{"formula": "Si(100)-(2×1):Cl with one Cl per dimer atom versus amorphous SiO2 with 4.1 OH nm⁻²", "case": "initial uptake of Si3H8 with no inhibitor, P_prec = 10 Pa", "xc": "transition-state theory on HSE06-D3(BJ)//r²SCAN+rVV10 (no better than guessing on published processes)", "remark": "r2SCAN+rVV10 missed its lab check on sticking probabilities; first steps on ideal surfaces, not a film's selectivity; one patch of a glass that a learned potential made; the slab has a lower form; this approach missed its lab check on selectivity; uptake on Cl-terminated Si is rough", "log10 of the ratio of the uptake rate on Cl-terminated Si to that on SiO2 at 400 °C": -3.5, "log10 of the ratio of the uptake rate on Cl-terminated Si to that on SiO2 at 500 °C": -3.1, "log10 of the ratio of the uptake rate on Cl-terminated Si to that on SiO2 at 600 °C": -2.8}